DFT results

diamond cubic Si (Fd-3m), Zn on Si's site next to interstitial Co; HSE06 (remark: shallow levels aren't counted); highest stable charge state: 1 e; most negative stable charge state: -1 e
EuNiSi2 (Cmcm), (110) surface, ending in Eu over Si; r2SCAN; scalar surface stress ½ Tr f (positive if tensile): 1.4 N/m
gallium mononitride (GaN), As-In pair (As$_\text{N}$–In$_\text{Ga}$); HSE06 (remark: shallow levels aren't counted); highest stable charge state: 1 e; most negative stable charge state: 0 e
beta-pearl ash, substitutional Ag on the K site (Ag$_\text{K}$), site 4e at 0 0.33 0.25; r2SCAN with HSE06 band edges; full width at half maximum of the emission band at 300 K for hole capture at charge -2: 0.62 eV
Cr$_{0.278}$Nb$_{0.722}$Si$_{2}$ (P6$_{2}$22, hexagonal), substitutionally disordered alloy; r2SCAN; ΔH$_{mix}$: 52.4 meV/atom; alloy interaction parameter: 0.784 eV per shared site; net spin magnetization: 0.04 Bohr magnetons per atom; density: 5.50 g/cm^3; excess volume over the linear Vegard interpolation between end members: 1.2 %
Zr$_{3}$O (R$\bar{3}$c, rhombohedral), (0001) facet, outermost layer O, subsurface 3 Zr; r2SCAN; vacuum work function: 3.90 eV
silicon dicarbodiimide (Si(CN$_{2}$)$_{2}$) (Pn$\bar{3}$m, cubic), neutral Si vacancy (V$_\text{Si}$), Si-rich; r2SCAN; defect formation enthalpy ΔH$_{f}$: 8.10 eV
IrBrF$_{2}$ (C2/m, monoclinic); r2SCAN+rVV10; theoretical monolayer bandgap E$_{g}$: 1.95 eV; theoretical monolayer direct band gap: 1.96 eV; theoretical E$_{g}$ (monolayer, with SOC): 1.87 eV
InVO4 (Cmcm), Sn on In's site; r2SCAN with HSE06 band edges; zero-phonon line (ZPL) for hole capture at q = 0: 3.81 eV; d$_{FC}$ (hole capture, initial charge state 0): 0.43 eV; average vibrational quantum for hole capture by a center of charge 0: 82 meV; Huang–Rhys factor S (lower bound, hole capture, q = 0): 5.3; classical barrier ΔE$_{b}$ for non-radiative hole capture in the 0 charge state: 6.54 eV; photoluminescence peak energy for radiative recombination of a valence-band hole with the defect in charge state 0: 3.37 eV
Ra(NH3)2(BH4)2 (Pnc2); r2SCAN+rVV10; ΔE$_{f}$: -0.42 eV atom⁻¹
InGaZnO4 (P2/m), Mg on Zn's site next to N on O's site, an ordered alloy; HSE06; binding energy E$_{b}$ for (Mg$_\text{Zn}$–N$_\text{O}$)$^{0}$ formed from Mg$_\text{Zn}^{0}$ + N$_\text{O}^{0}$ (positive means attraction): -0.16 eV; binding energy E$_{b}$ for (Mg$_\text{Zn}$–N$_\text{O}$)$^{-1}$ formed from Mg$_\text{Zn}^{0}$ + N$_\text{O}^{-1}$ (positive means attraction): -0.08 eV
Co3Si4 (C2/m), (100) surface, ending in Si over Co; r2SCAN; vacuum work function: 4.66 eV
Bi$_{2}$O$_{2}$(SeO$_{4}$) (Ccce, orthorhombic), electron self-trapping; r2SCAN; self-trapping energy E$_{ST}$: 0.52 eV; depth of the level below the bottom of the conduction band: 2.28 eV; lattice distortion energy: 1.76 eV
MnFeCo2 (P4/mmm), (100) surface, ending in 2 Co over MnFe; r2SCAN; vacuum work function: 3.94 eV
fcc indium metal, (1 1 0) facet, outermost layer a half layer of In, subsurface In; r2SCAN; γ$_{surf}$: 0.39 J/m²; vs measured: In (I4/mmm): mean surface energy 0.674 J/m² (high temperature, near melting point)
CaRu$_{2}$As$_{2}$ (I4/mmm, tetragonal), (0 0 1) facet, outermost layer a half layer of Ca, subsurface As; r2SCAN; vertical relaxation of surface calcium (negative towards the centre of the slab): -0.43 Å